Simulation summary

compound; case; functional; remark; most negative segregation energy among the sites, from the most stable site in bulk Cu (negative = attractive) [eV]
carbon impurity at the Σ5 (310)[001] symmetric tilt boundary in fcc copper; 1.24 solute atoms per nm²; DFT-PBEsol; the same calculation in r2SCAN missed its lab check; -0.95